Compound, Space group, Case, Method, Remark, Result
low-cristobalite SiO2(101) (single-silanol coverage: 4.9 nm⁻²), -, "band of the bend of OH bonded to Hf and Si (one mode per cell) at the reacting site before the step O-HfCl3* + MeNH2 → O-HfCl2(NHMe)* + HCl (earlier: HfCl4 binds at O-H and loses Cl as HCl), cell area 1.6 nm²", r²SCAN+rVV10, such values missed their lab check in r2SCAN+rVV10, harmonic frequency 1136 1/cm; harmonic frequency with H replaced by D 870 1/cm
bare (0001)-oriented Ru, -, "gain peak (mostly the C-O stretch of O bonded to C and Ru; the lower in wavenumber of 2 such) in the infrared difference spectrum (after less before, reacting groups only, field normal to the surface, 20 cm-1 line width) of the step W(CO)6 → W(CO)5* + CO*, cell area 1.0 nm²", r²SCAN+rVV10, such values missed their lab check in r2SCAN+rVV10; the product may have lower forms, harmonic frequency 1518 1/cm
β-Si3N4(0001) with 6.0 NH2/nm² and 6.0 NH/nm², -, "band of the symmetric C-H stretch of CH2 bonded to C and Si (mixed with the symmetric C-H stretch of CH3 bonded to O; one mode per cell) at the reacting site after the step N-H* + Si(nPr)(OMe)3 → N-Si(nPr)(OMe)2* + MeOH, cell area 1.5 nm²", r²SCAN+rVV10, such values missed their lab check in r2SCAN+rVV10; the product may have lower forms, harmonic frequency 2978 1/cm; anharmonic wavenumber estimated from a Morse potential 2847 1/cm; harmonic frequency with H replaced by D 2165 1/cm
"InGaZnO4 (amorphous, surface OH: 6.9 nm⁻²)", -, "band of the rock of SiH2 bonded to two O (mixed with the skeletal bend at SiH2 bonded to two O; one mode per cell) at the reacting site after the step O-H* + O-SiH2(NHtBu)* → (O)2SiH2* + tBuNH2 (earlier: SiH2(NHtBu)2 binds at O-H and loses NHtBu as tBuNH2), cell area 1.2 nm²", DFT-PBEsol, "such values missed their lab check in r2SCAN+rVV10; one small patch, and a learned potential made the glass; the product may have lower forms", harmonic frequency 661 1/cm
"NH2/H-terminated GaN(10-10) (one NH2 on each surface Ga, one H on each surface N)", -, "band of the rock of NH2 bonded to Ga (mixed with the wag of NH2 bonded to Ga and Hf; twist of NH2 bonded to Ga and Hf; the higher in wavenumber of 2 such; one mode per cell) at the reacting site after the step N-H* + HfCl4 → N-HfCl3* + HCl, cell area 1.0 nm²", rev-vdW-DF2, the product may have lower forms, harmonic frequency 926 1/cm
"H-saturated Si(100)-2×1 (two H per dimer, one on each Si)", -, "band of the bend of CH bonded to two C and Ru (mixed with the C-C stretch of CH bonded to two C and Ru; the highest in wavenumber of 6 such; 2 modes per cell) at the reacting site after the step Si-H* + RuCp2 → Si-Ru(C5H5)* + CpH, cell area 1.2 nm²", rev-vdW-DF2, the product may have lower forms, intensity-weighted band centre (harmonic) 1392 1/cm
clean monoclinic HfO2(-111) surface, -, "band of the skeletal bend at Si bonded to two C, N and O (mixed with the antisymmetric Hf-O stretch of O bonded to two Hf and Si; the higher in wavenumber of 2 such; one mode per cell) at the reacting site after the step SiMe2(NMe2)2 → SiMe2(NMe2)* + NMe2*, cell area 1.3 nm²", r²SCAN+rVV10, "such values missed their lab check in r2SCAN+rVV10; the product may have lower forms; less sure, as it couples to atoms that were held", harmonic frequency 487 1/cm; harmonic frequency with H replaced by D 471 1/cm
zinc-blende GaAs, "F-43m, cubic", "N_i, charge -1, Cs symmetry, local vibrational mode: the 2nd highest of 3", HSE06 at r²SCAN's lattice, -, "harmonic mode frequency ω (64-site supercell, Brillouin zone sampled at one point) 624 1/cm"
bare MgO(100), -, "band of the O-Si stretch of Si bonded to three C and O (one mode per cell) at the reacting site after the step SiMe3(NMe2) → SiMe3* + NMe2*, 1.4 nm² cell", r²SCAN+rVV10, such values missed their lab check in r2SCAN+rVV10; the product may have lower forms, harmonic frequency 741 1/cm; harmonic frequency with H replaced by D 655 1/cm
bare (110)-oriented Mo, -, "band of the antisymmetric W-F stretch of F bonded to Mo and W (the higher in wavenumber of 2 such; one mode per cell) at the reacting site before the step WF4* → WF3* + F* (earlier: WF6 dissociates at its bond to F, then the fragment gives F to the face), cell area 1.1 nm²", DFT-PBEsol, such values missed their lab check in r2SCAN+rVV10, harmonic frequency 517 1/cm
bare (111)-oriented Ir, -, "band of the wag of CH2 bonded to C and Ir (mixed with the rock of CH3 bonded to C; one mode per cell) at the reacting site before the step Et* + H* → C2H6 (earlier: C2H6 dissociates at a bond to H), cell area 1.0 nm²", rev-vdW-DF2, such values missed their lab check in r2SCAN+rVV10, harmonic frequency 1125 1/cm
"amorphous Si2N2O with 1.7 NH2, 3.4 OH and 3.4 NH per nm²", -, "band of the O-H stretch of weakly hydrogen-bonded OH bonded to Si (one mode per cell), 1.2 nm² cell", rev-vdW-DF2, "such values missed their lab check in r2SCAN+rVV10; one small patch, and a learned potential made the glass", harmonic frequency 3576 1/cm